Computed values

NaCl-type indium phosphide (biaxially strained by -1% in the (110) plane) was studied in DFT-LDA, where its density of states N(E) averaged over approximately EF ± 0.2 eV equals 0.507 states/eV per atom, its Fermi-surface average of vF equals 7.868 10⁵ m/s, its strain energy equals 2.281 meV/atom and its mean in-plane stress (negative in compression) equals -1.744 GPa.

Within DFT-LDA, Mo2Ru3Ag2Rh (space group Amm2, no. 38) is found to have a density of states N(E) averaged over approximately EF ± 0.2 eV of 0.725 states/eV per atom.

Within optB88-vdW, YZrPb (space group P4/nmm) is found to have a density of states N(E) averaged over approximately EF ± 0.2 eV of 0.777 states/eV per atom.

PtIr2Cu3 (space group P-6m2, no. 187) was studied in HSE06 hybrid DFT, where its density of states N(E) averaged over approximately EF ± 0.2 eV equals 0.592 states/eV per atom, its arithmetic mean of the Voigt and Reuss shear moduli equals 84.97 GPa, its aggregate Young's modulus Y (VRH) equals 227.2 GPa, its elastic stiffness constant C11 equals 434.7 GPa, its elastic stiffness constant C12 equals 197.7 GPa and its elastic stiffness constant C13 equals 129.2 GPa.

Cu2VTeS3 (space group Cm, no. 8) (biaxially strained by +1.5% in the (001) plane) was studied in mBEEF, where its density of states N(E) averaged over approximately EF ± 0.2 eV equals 0.534 states/eV per atom.

Within rVV10, HfSnSe3Te (space group P3m1, no. 156) is found to have a density of states N(E) averaged over approximately EF ± 0.2 eV of 0.131 states/eV per atom, an arithmetic mean of the Voigt and Reuss shear moduli of 17.35 GPa, an aggregate Young's modulus Y (VRH) of 44.24 GPa, an elastic stiffness constant C11 of 88.67 GPa, an elastic stiffness constant C12 of 25.60 GPa and an elastic stiffness constant C13 of 14.62 GPa.

WSiC2 (space group Pmc21, no. 26) was studied in DFT-LDA, where its density of states N(E) averaged over approximately EF ± 0.2 eV equals 0.315 states/eV per atom.

Within r2SCAN meta-GGA, ZrMo2VSi4 (space group Pmm2, no. 25) is found to have a density of states N(E) averaged over approximately EF ± 0.2 eV of 0.568 states/eV per atom.

Ba2Ag (space group I4/mmm) was studied in DFT-LDA, where its density of states N(E) averaged over approximately EF ± 0.2 eV equals 0.865 states/eV per atom and its Fermi-surface average of vF equals 4.075 10⁵ m/s.

ZrV2Al2 (space group P4/mbm, no. 127) (in the unit cell of ZrTi2Al2) was studied in DFT (PBEsol), where its density of states N(E) averaged over approximately EF ± 0.2 eV equals 0.998 states/eV per atom.

Ge2S3Te (space group P3m1) was studied in DFT (PBEsol), where its density of states N(E) averaged over approximately EF ± 0.2 eV equals 0.357 states/eV per atom.

Ta2Ti2Ir3Rh (space group Fmmm, no. 69) (in the unit cell of Ta2Mn2Ir3Rh) was studied in r2SCAN meta-GGA, where its density of states N(E) averaged over approximately EF ± 0.2 eV equals 0.866 states/eV per atom.

Zr4InC2Se (space group P-6m2, no. 187) was studied in r2SCAN meta-GGA, where its density of states N(E) averaged over approximately EF ± 0.2 eV equals 0.199 states/eV per atom.

Within r2SCAN+rVV10, Mg2Co3Ga (space group R-3m, no. 166) (biaxially strained by +1% in the (0001) plane) is found to have a density of states N(E) averaged over approximately EF ± 0.2 eV of 0.339 states/eV per atom, a spin polarization P close to the Fermi level of -22.03 %, a largest on-site spin moment of 1.614 Bohr magnetons, a strain energy of 2.425 meV/atom and a mean in-plane stress (negative in compression) of 2.731 GPa.

TaNbV4 (space group F-43m) (on the lattice of ZrNbV4) was studied in r2SCAN+SOC, where its density of states N(E) averaged over approximately EF ± 0.2 eV equals 1.617 states/eV per atom.

Ti3O (space group Cmcm, no. 63) was studied in HSE06 hybrid DFT, where its density of states N(E) averaged over approximately EF ± 0.2 eV equals 0.388 states/eV per atom.

Within DFT-LDA, CuZnSn2O6 (space group R3) is found to have a density of states N(E) averaged over approximately EF ± 0.2 eV of 0.402 states/eV per atom, a spin polarization P close to the Fermi level of -99.93 % and a largest on-site spin moment of 0.617 Bohr magnetons.

Within DFT-LDA, VWSi2C4 (space group P3m1, no. 156) is found to have a density of states N(E) averaged over approximately EF ± 0.2 eV of 0.338 states/eV per atom.

Within HSE06 hybrid DFT, LaYGeSe (space group R3m, no. 160) is found to have a density of states N(E) averaged over approximately EF ± 0.2 eV of 0.131 states/eV per atom.

FeSi2 (space group P4/mmm) (+2% uniaxial strain along [001]) was studied in LAK, where its density of states N(E) averaged over approximately EF ± 0.2 eV equals 0.379 states/eV per atom, its Fermi-surface average of vF equals 2.662 10⁵ m/s, its strain energy equals 6.386 meV/atom and its uniaxial stress (tension positive) equals 8.320 GPa.

Pd2CuGa (space group P4/mmm, no. 123) was studied in DFT (PBEsol), where its density of states N(E) averaged over approximately EF ± 0.2 eV equals 0.181 states/eV per atom, its Fermi-surface average of vF equals 6.134 10⁵ m/s, its arithmetic mean of the Voigt and Reuss shear moduli equals 71.08 GPa, its aggregate Young's modulus Y (VRH) equals 188.5 GPa, its elastic stiffness constant C11 equals 261.2 GPa and its elastic stiffness constant C12 equals 130.1 GPa.

Within r2SCAN meta-GGA, TiNbRu3Ga (space group Amm2, no. 38) (-1.5% [001] uniaxial strain) is found to have a density of states N(E) averaged over approximately EF ± 0.2 eV of 0.171 states/eV per atom, a strain energy of 2.936 meV/atom and a uniaxial stress (tension positive) of -4.297 GPa.

YNi2P2 (space group P-3m1, no. 164) was studied in DFT-LDA, where its density of states N(E) averaged over approximately EF ± 0.2 eV equals 0.711 states/eV per atom.

MgRhZn (space group P-62m, no. 189) was studied in DFT (PBEsol), where its density of states N(E) averaged over approximately EF ± 0.2 eV equals 0.354 states/eV per atom, its arithmetic mean of the Voigt and Reuss shear moduli equals 25.71 GPa, its aggregate Young's modulus Y (VRH) equals 71.65 GPa, its elastic stiffness constant C11 equals 138.4 GPa, its elastic stiffness constant C12 equals 92.89 GPa and its elastic stiffness constant C13 equals 101.9 GPa.